Task: estimate the r2SCAN result for RhIrPt (Pmmn, #59).
Answer: bulk modulus K 308 GPa